DFT results

Pd5Al3 (Pbam), Ni substituting for Al (8-fold site), 1 in 12 by MACE-MPA-0 (machine-learned potential) => substitution energy 1.97 eV